Q: What does r2SCAN+rVV10 give for a Ti atom (bonded to 4 N) of gaseous tetrakis(dimethylamido)titanium (Ti(NMe2)4) (isolated molecule)?
A: The bond length Ti-N is 1.91 Å.

Q: What does r2SCAN+rVV10 give for a surface Ti atom (bonded to 3 N; level with the surface's top heavy atom; one of 12 alike) of bare TiN(111), ending in Ti?
A: The bond length Ti-N is 2.06 Å.